Within PBE, TiVC<sub>2</sub> in R-3m is found to have an energy of formation of -0.68 eV/atom.